Computed values

crystal & space group & case & functional & remark & result \\
\hline
ZrF4 & P2/c & - & r2SCAN+D3(BJ) & doubtful & hole mass (harmonic mean over directions) 2.858 m_e \\
Pb2ZrTiO6 & #123 & - & DFT-PBE & - & hole mass (harmonic mean over directions) 0.419 m_e \\
SnHfO4 & #113 & +3% uniaxial strain along [110] & DFT-r2SCAN & - & hole mass (harmonic mean over directions) 1.744 m_e; energy relative to the unstrained cell 12.14 meV/atom; uniaxial stress, positive in tension 10.66 GPa \\
Zn8SSe4Te3 & #156 & - & DFT (LDA) & doubtful: the gap is so narrow that the bands may be inverted & hole mass (harmonic mean over directions) 0.229 m_e \\